First-principles data

compound & case & theory & remark & 298 K enthalpy referenced to the isolated reactants [kJ mol⁻¹] \\
\hline
the reactant complex of the gas-phase abstraction Pt(CH3)2(cod) + O → Pt(CH2)(CH3)(cod) + OH & triplet; cod: 1,5-cyclooctadiene & r²SCAN-D4//ωB97X-D3(BJ) & not checked against measurements & -108.5 \\